Relaxed structures from a DFT study of the P vacancy at the In core of the 30° Shockley partial in InP (F-43m)

They can include metastable forms and reference structures, such as a clean host or a free molecule. Learned potentials proposed many of the starting structures, and made any amorphous part.

The defect in the dipole's cell (In288P287, charge +1), relaxed in r2SCAN:
575
Lattice="22.3452 -20.4671 0.9988 21.172 20.4671 -0.9253 0 0 16.707" pbc="T T T"
P 13.005 9.79 -0.407
In 15.433 10.635 -0.276
In 29.917 10.632 -0.331
P 15.464 13.199 -0.254
P 17.897 6.39 -0.225
P 25.151 6.37 -0.182
In 20.316 7.228 -0.186
In 27.552 7.221 -0.241
P 20.285 9.783 -0.204
P 27.519 9.774 -0.246
In 22.698 10.629 -0.197
P 22.699 13.185 -0.162
In 17.89 14.044 -0.174
In 25.105 14.034 -0.195
P 22.834 2.968 -0.099
In 25.242 3.815 -0.119
In 32.762 3.795 -0.088
P 17.958 16.604 -0.085
P 25.128 16.589 -0.115
In 20.384 17.468 -0.061
In 15.862 0.443 0.034
In 22.949 0.414 0.027
P 13.524 -0.479 0.139
In 28.013 -2.974 0.238
In 13.551 -3.035 0.291
P 30.527 -7.229 0.39
P 32.963 -3.745 0.356
In 11.179 -6.568 0.483
In 32.946 -6.329 0.481
P 11.228 -4.052 0.493
P 8.742 -7.293 0.625
In 6.346 -3.009 0.739
In 35.374 -2.88 0.825
P 6.389 -0.445 0.872
In 4.054 0.467 0.991
P 42.949 -0.44 1.094
P 35.53 -0.309 1.23
In 40.556 0.426 1.154
P 4.399 3.002 1.241
In 6.854 3.831 1.303
In 35.56 3.803 1.341
P 6.918 6.388 1.418
P 35.923 6.365 1.532
P 9.975 -0.638 1.631
In 9.358 7.204 1.616
P 11.894 2.922 1.717
In 31.152 7.265 1.682
P 31.142 9.81 1.74
In 11.795 10.671 1.662
In 14.305 3.826 1.845
P 14.245 6.384 1.764
P 28.768 6.388 1.844
P 16.653 9.79 1.823
In 26.312 10.626 1.847
In 28.861 3.837 1.869
P 21.529 6.376 1.91
In 16.67 7.231 1.854
In 23.938 7.223 1.902
P 23.905 9.778 1.889
In 19.075 10.633 1.882
P 19.091 13.192 1.916
P 26.307 13.181 1.879
In 21.506 14.044 1.936
P 31.389 -0.394 2.007
P 19.193 2.977 1.957
P 26.467 2.968 1.969
In 21.607 3.822 1.975
P 21.562 16.603 2.025
In 23.975 17.467 1.999
P 24.185 -0.443 2.114
In 12.246 0.411 2.142
In 19.352 0.427 2.135
In 26.582 0.412 2.073
In 21.916 -16.618 2.243
P 16.951 -0.426 2.184
P 19.502 -17.483 2.287
P 21.997 -14.061 2.327
In 24.416 -13.21 2.335
In 21.992 -6.399 2.337
P 21.932 -3.842 2.262
In 17.105 -2.98 2.297
In 24.346 -2.997 2.27
In 17.164 -13.234 2.378
P 17.182 -10.67 2.417
P 24.445 -10.65 2.368
In 19.594 -9.81 2.369
In 26.867 -9.802 2.414
P 19.579 -7.25 2.354
P 26.866 -7.239 2.384
In 14.755 -6.404 2.444
P 14.711 -3.847 2.406
P 29.26 -3.813 2.36
In 31.685 -2.927 2.39
In 33.547 0.984 2.36
In 29.289 -6.382 2.458
In 9.963 -3.104 2.476
P 31.726 -10.685 2.56
In 12.378 -9.817 2.561
P 12.358 -7.27 2.608
P 34.162 -7.217 2.595
In 7.535 -6.44 2.719
In 36.59 -6.376 2.81
P 7.56 -3.889 2.776
In 7.822 0.429 2.802
P 36.638 -3.804 2.886
In 39.091 -2.998 3.002
P 2.964 -0.44 3.098
P 39.325 -0.442 3.216
In 0.575 0.435 3.154
In 36.944 0.416 3.274
P 8.133 2.929 3.375
P 36.91 3.004 3.419
In 34.803 7.257 3.642
In 10.593 3.725 3.744
P 10.584 6.309 3.727
P 32.365 6.476 3.78
In 13.002 7.213 3.834
P 13.006 9.788 3.771
In 29.927 10.652 3.831
In 27.553 7.237 3.93
P 27.527 9.79 3.927
In 15.428 10.647 3.897
P 15.448 13.216 3.913
P 29.964 2.926 3.998
P 15.532 2.971 3.971
In 17.96 3.819 4.031
In 25.234 3.824 4.043
P 17.891 6.376 3.954
P 25.155 6.378 3.99
In 20.311 7.222 3.993
P 20.288 9.78 3.972
In 22.702 10.632 3.981
P 22.716 13.191 4.013
In 17.878 14.046 4.002
In 25.125 14.049 3.981
In 30.115 0.343 4.087
P 22.832 2.97 4.07
P 17.934 16.606 4.094
P 25.189 16.611 4.059
In 20.357 17.467 4.118
P 27.73 -0.465 4.202
P 20.588 -0.438 4.209
In 15.665 0.426 4.236
In 22.982 0.417 4.193
In 32.195 4.016 4.175
P 23.113 -17.475 4.325
In 18.196 -16.623 4.324
In 25.539 -16.614 4.335
In 20.723 -2.991 4.345
P 25.621 -14.057 4.428
In 20.779 -13.216 4.416
P 23.206 -7.248 4.433
In 18.378 -6.398 4.444
P 25.566 -3.852 4.379
P 18.321 -3.843 4.377
In 27.985 -3.009 4.422
P 13.224 -0.435 4.367
P 18.361 -14.068 4.458
In 28.048 -13.212 4.497
P 20.803 -10.655 4.455
P 28.087 -10.648 4.514
In 15.999 -9.806 4.516
In 23.22 -9.806 4.451
P 15.975 -7.254 4.514
In 25.627 -6.409 4.46
P 32.985 -3.742 4.539
In 13.478 -2.986 4.473
P 13.598 -10.67 4.614
In 30.515 -9.8 4.627
P 30.53 -7.224 4.567
In 11.116 -6.36 4.67
In 32.95 -6.329 4.657
P 11.059 -3.769 4.687
P 8.736 -7.264 4.798
In 6.433 -3.003 4.907
In 35.436 -2.975 4.998
P 6.732 -0.442 4.995
In 4.286 0.425 5.132
P 42.854 -0.438 5.279
In 40.463 0.437 5.347
In 33.569 0.768 5.28
P 35.778 -0.443 5.4
P 4.436 2.98 5.404
In 6.877 3.814 5.459
In 35.989 3.934 5.632
P 6.929 6.377 5.58
P 35.979 6.468 5.74
In 9.361 7.203 5.783
In 11.793 10.67 5.838
P 11.844 2.888 5.925
P 14.232 6.361 5.946
In 31.139 7.295 5.916
P 31.136 9.831 5.91
P 33.599 3.174 6.038
In 14.279 3.796 6.035
P 28.76 6.389 6.015
In 16.66 7.22 6.028
P 16.648 9.783 5.992
In 26.312 10.618 6.026
P 19.201 2.976 6.132
In 28.779 3.838 6.1
P 21.532 6.374 6.087
In 23.942 7.219 6.081
P 23.906 9.773 6.066
In 19.072 10.627 6.057
P 19.092 13.187 6.084
P 26.301 13.171 6.062
In 21.508 14.043 6.105
P 31.461 -0.384 6.17
P 26.404 2.96 6.154
In 21.614 3.82 6.152
P 21.569 16.602 6.184
In 23.98 17.475 6.155
P 16.973 -0.436 6.281
P 24.155 -0.45 6.306
In 19.368 0.425 6.271
In 26.544 0.406 6.285
P 19.432 -17.468 6.408
In 21.868 -16.618 6.395
P 21.928 -3.84 6.448
P 21.982 -14.061 6.499
In 24.402 -13.205 6.511
P 24.44 -10.646 6.542
P 19.583 -7.235 6.539
In 21.995 -6.395 6.518
P 14.712 -3.858 6.531
P 29.267 -3.812 6.534
In 17.105 -2.988 6.452
In 24.34 -3 6.454
In 17.214 -13.174 6.568
P 17.203 -10.626 6.606
In 19.614 -9.789 6.551
In 26.865 -9.801 6.594
P 26.867 -7.238 6.56
In 14.761 -6.412 6.601
In 29.292 -6.381 6.637
In 31.696 -2.927 6.573
In 12.106 0.404 6.563
P 31.727 -10.688 6.733
In 12.384 -9.827 6.698
P 12.362 -7.28 6.694
P 34.16 -7.22 6.774
In 7.53 -6.457 6.908
In 9.927 -3.104 6.916
In 36.591 -6.394 7.005
P 7.529 -3.91 6.998
P 36.636 -3.829 7.105
In 39.081 -2.996 7.191
P 2.991 -0.428 7.183
In 7.677 0.444 7.228
In 0.594 0.436 7.264
P 39.271 -0.439 7.431
In 36.881 0.461 7.56
P 8.086 2.963 7.577
P 9.931 -0.63 7.74
P 37.089 3.014 7.721
In 10.559 3.743 7.94
P 10.573 6.322 7.905
In 34.77 7.298 7.85
P 13.005 9.789 7.947
P 32.352 6.494 7.991
In 12.996 7.215 8.011
In 29.915 10.632 8.022
P 15.566 2.978 8.146
In 32.333 3.962 8.117
P 17.9 6.391 8.13
In 27.554 7.218 8.125
P 20.287 9.782 8.15
P 27.519 9.771 8.107
In 15.432 10.634 8.074
P 15.462 13.198 8.092
In 30.183 0.457 8.231
P 29.995 3.004 8.177
In 17.982 3.838 8.206
P 25.151 6.37 8.173
In 20.321 7.226 8.172
In 22.702 10.625 8.16
P 22.699 13.182 8.192
In 17.889 14.042 8.175
In 25.106 14.031 8.16
P 25.128 16.586 8.238
P 22.818 2.964 8.259
In 25.218 3.817 8.252
P 17.96 16.601 8.262
In 20.385 17.467 8.289
P 20.542 -0.432 8.396
P 27.796 -0.438 8.352
In 15.864 0.443 8.389
In 22.947 0.41 8.384
P 23.105 -17.472 8.467
In 25.537 -16.618 8.483
In 20.705 -2.984 8.524
P 13.525 -0.479 8.493
In 18.326 -16.616 8.559
P 18.39 -14.057 8.643
P 25.621 -14.061 8.59
In 20.798 -13.203 8.602
P 20.818 -10.646 8.634
In 23.232 -9.799 8.632
P 23.217 -7.241 8.61
In 18.367 -6.386 8.625
In 25.635 -6.398 8.637
P 18.298 -3.83 8.558
P 25.581 -3.84 8.554
In 13.552 -3.035 8.645
In 28 -2.987 8.594
In 28.052 -13.227 8.662
P 28.087 -10.661 8.687
In 15.991 -9.786 8.702
P 15.958 -7.232 8.697
P 30.527 -7.233 8.745
P 32.976 -3.747 8.724
P 13.579 -10.618 8.8
In 30.513 -9.809 8.802
In 11.181 -6.57 8.836
In 32.946 -6.331 8.836
P 11.229 -4.054 8.846
P 8.744 -7.294 8.975
In 6.346 -3.013 9.094
In 35.415 -2.926 9.191
P 6.388 -0.448 9.224
In 4.052 0.465 9.341
P 42.943 -0.44 9.438
In 40.546 0.423 9.495
P 35.603 -0.387 9.604
P 4.389 3.002 9.586
In 6.847 3.83 9.652
In 35.937 3.9 9.847
P 6.915 6.386 9.77
P 35.976 6.445 9.91
P 9.975 -0.64 9.984
In 9.354 7.201 9.968
In 11.792 10.668 10.016
P 11.894 2.921 10.07
P 33.541 3.14 10.135
P 14.245 6.383 10.117
In 31.145 7.302 10.101
P 31.136 9.84 10.103
In 14.306 3.826 10.199
P 28.771 6.383 10.207
In 16.67 7.232 10.207
P 16.651 9.791 10.176
P 23.912 9.774 10.246
In 19.074 10.633 10.235
In 26.32 10.619 10.209
P 26.309 13.175 10.234
P 31.271 -0.456 10.344
P 19.204 2.98 10.318
P 26.437 2.964 10.342
In 21.622 3.821 10.349
In 28.827 3.826 10.304
P 21.537 6.376 10.269
In 23.949 7.218 10.268
P 19.089 13.192 10.269
In 21.505 14.043 10.288
In 26.586 0.41 10.439
P 21.561 16.602 10.377
In 23.973 17.466 10.352
P 16.956 -0.423 10.539
P 24.186 -0.443 10.469
In 12.246 0.41 10.496
In 19.358 0.43 10.492
P 19.524 -17.485 10.624
In 21.932 -16.621 10.586
P 21.932 -3.836 10.616
In 24.345 -2.995 10.625
P 22.001 -14.063 10.68
In 17.208 -13.185 10.743
In 24.418 -13.213 10.688
P 24.443 -10.654 10.721
In 19.614 -9.789 10.724
P 26.856 -7.251 10.737
P 19.586 -7.235 10.708
In 21.998 -6.391 10.691
P 29.234 -3.844 10.713
In 17.108 -2.976 10.652
In 31.652 -2.961 10.749
In 33.51 0.657 10.706
P 17.205 -10.633 10.775
In 26.864 -9.811 10.768
In 14.757 -6.398 10.8
In 29.277 -6.403 10.814
P 14.713 -3.843 10.761
In 9.963 -3.106 10.829
P 31.724 -10.689 10.913
In 12.381 -9.812 10.924
P 12.361 -7.265 10.963
P 34.161 -7.223 10.951
In 7.54 -6.45 11.077
P 7.562 -3.896 11.13
In 36.595 -6.403 11.172
In 7.819 0.428 11.154
P 36.657 -3.842 11.255
In 39.104 -3.013 11.359
P 2.962 -0.44 11.448
In 0.572 0.433 11.502
P 39.368 -0.464 11.573
In 36.983 0.373 11.67
P 8.128 2.929 11.725
P 37.115 2.955 11.881
In 34.788 7.271 12.025
In 10.589 3.724 12.096
P 10.582 6.308 12.08
P 13.004 9.786 12.125
P 32.361 6.508 12.178
In 12.999 7.212 12.187
In 29.936 10.643 12.217
P 15.533 2.972 12.325
In 32.392 3.985 12.26
P 17.891 6.378 12.308
In 20.312 7.223 12.348
In 27.574 7.225 12.306
P 20.288 9.782 12.325
P 27.535 9.782 12.291
In 15.428 10.641 12.255
In 22.703 10.632 12.334
P 15.449 13.207 12.28
In 25.125 14.049 12.334
P 22.861 2.975 12.445
P 30.06 2.957 12.366
In 17.961 3.82 12.386
P 25.17 6.373 12.357
P 22.715 13.192 12.366
In 17.878 14.04 12.36
P 25.189 16.611 12.412
In 30.134 0.377 12.483
In 25.276 3.818 12.451
P 17.938 16.598 12.458
In 20.36 17.463 12.474
P 27.744 -0.457 12.563
P 20.599 -0.432 12.566
In 15.665 0.427 12.59
In 22.996 0.421 12.555
P 23.116 -17.476 12.679
In 18.328 -16.625 12.728
In 25.54 -16.616 12.687
P 18.326 -3.835 12.733
P 25.565 -3.849 12.732
In 20.729 -2.985 12.701
P 13.225 -0.434 12.722
P 18.39 -14.064 12.816
P 25.622 -14.059 12.782
In 20.798 -13.207 12.775
P 20.814 -10.648 12.81
In 23.228 -9.801 12.806
P 23.209 -7.243 12.787
In 18.384 -6.389 12.8
In 25.628 -6.406 12.815
In 13.478 -2.984 12.828
In 27.982 -3.001 12.775
In 28.048 -13.213 12.851
P 28.087 -10.651 12.869
In 16.007 -9.793 12.876
P 15.98 -7.243 12.869
P 30.531 -7.228 12.92
P 32.989 -3.736 12.892
P 13.609 -10.654 12.974
In 30.515 -9.803 12.982
In 11.116 -6.357 13.025
In 32.949 -6.321 13.009
P 11.06 -3.767 13.041
P 8.739 -7.269 13.161
In 6.434 -3.005 13.259
P 6.731 -0.443 13.348
In 35.458 -2.982 13.357
In 4.284 0.425 13.485
In 33.608 0.645 13.511
P 42.873 -0.444 13.636
In 40.485 0.428 13.71
P 35.852 -0.485 13.804
P 4.436 2.98 13.76
In 6.877 3.814 13.813
P 6.929 6.377 13.935
In 35.971 3.877 13.982
P 35.978 6.432 14.096
In 9.361 7.204 14.138
In 11.793 10.672 14.192
P 11.841 2.888 14.277
P 33.602 3.072 14.294
P 14.231 6.361 14.299
In 31.175 7.249 14.308
P 16.648 9.782 14.35
P 31.147 9.803 14.293
In 14.275 3.796 14.387
P 21.533 6.376 14.44
P 28.786 6.376 14.392
In 16.658 7.219 14.382
In 23.943 7.221 14.435
P 23.905 9.776 14.42
In 19.071 10.627 14.411
In 26.312 10.62 14.38
P 19.093 13.187 14.442
P 26.3 13.173 14.416
P 19.203 2.978 14.486
P 26.526 2.979 14.544
In 21.617 3.821 14.509
In 28.959 3.823 14.498
In 21.508 14.043 14.459
P 21.57 16.602 14.542
In 23.981 17.476 14.509
P 16.975 -0.434 14.635
P 31.483 -0.389 14.553
In 19.37 0.427 14.624
In 26.572 0.422 14.646
P 24.178 -0.437 14.667
P 19.494 -17.482 14.821
In 21.908 -16.618 14.775
P 21.936 -3.834 14.804
In 17.106 -2.986 14.807
In 24.349 -2.99 14.809
P 21.993 -14.06 14.86
In 17.201 -13.189 14.914
In 24.409 -13.202 14.868
P 24.442 -10.644 14.899
In 19.614 -9.79 14.904
In 26.865 -9.801 14.948
P 19.586 -7.234 14.893
P 26.864 -7.24 14.914
In 21.999 -6.39 14.873
P 14.713 -3.855 14.886
P 29.257 -3.822 14.882
In 31.675 -2.916 14.914
In 12.104 0.404 14.917
P 17.207 -10.635 14.958
P 12.362 -7.274 15.05
In 14.762 -6.41 14.956
In 29.288 -6.385 14.987
P 31.727 -10.687 15.088
In 12.378 -9.82 15.05
P 34.158 -7.219 15.127
In 7.529 -6.455 15.265
In 9.927 -3.103 15.27
In 36.588 -6.393 15.37
P 7.528 -3.908 15.352
P 36.633 -3.83 15.48
P 2.997 -0.429 15.54
In 39.078 -2.997 15.55
In 0.6 0.435 15.624
In 7.677 0.444 15.581
P 39.305 -0.445 15.802
In 36.923 0.461 15.918
P 8.086 2.964 15.93
P 9.931 -0.629 16.094
P 37.07 3.003 16.092
In 34.762 7.31 16.191
In 10.559 3.744 16.293
P 10.574 6.323 16.259
P 32.406 6.365 16.363
In 12.996 7.216 16.364
P 15.56 2.977 16.497
In 30.226 0.463 16.604
P 30.259 3.02 16.599
In 17.974 3.838 16.555
P 20.545 -0.431 16.749
P 27.831 -0.421 16.717
P 23.123 -17.476 16.849
In 25.549 -16.617 16.848
In 18.306 -16.616 16.93
P 25.626 -14.06 16.948
P 18.3 -3.831 16.912
P 25.592 -3.831 16.909
In 20.708 -2.983 16.877
P 18.384 -14.061 16.993
In 20.794 -13.205 16.955
In 28.056 -13.225 17.018
P 28.089 -10.658 17.042
P 20.815 -10.647 16.989
In 15.993 -9.79 17.05
In 23.23 -9.797 16.986
P 23.22 -7.238 16.964
In 18.368 -6.387 16.979
In 25.639 -6.391 16.991
P 13.581 -10.612 17.146
P 15.96 -7.235 17.05
In 30.515 -9.805 17.158
